{"formula": "bismuth disulfide (BiS2)", "sg": "C2/m", "xc": "r2SCAN+rVV10", "S vacancy formation energy E_vac at the surface [eV]": 0.30}